Computed values

Within r2SCAN+rVV10, a surface Si atom (bonded to O and 2 Si, and to O of the adsorbate; 1.4 Å below the adsorbate-free surface's top heavy atom) beside reacted MoO2Cl2 (split into Cl2MoO (on O) and O (on Si)) on Si(111) surface with each topmost Si atom capped by one OH (0.87 nm⁻² coverage) (remark: an idealized termination; other products may be lower) is found to have a d(Si–O) of 1.65 angstrom, a bonded Si–Si distance of 2.32 angstrom and a length of the Si-O bond to the adsorbed species of 1.68 angstrom.